compound; system; theory; remark; IR intensity per cell summed over both in-plane directions [km/mol]
hydroxylated α-cristobalite SiO2(101) (single silanols, 4.9 OH/nm²); band of the bend of OH bonded to Si (one mode per cell) at the reacting site after the step O-H* + Hf(OEt)4 → O-Hf(OEt)3* + EtOH, 1.6 nm² cell; PBEsol; "not checked against measurements; the product may have lower forms; rough, from few k-points"; 7.5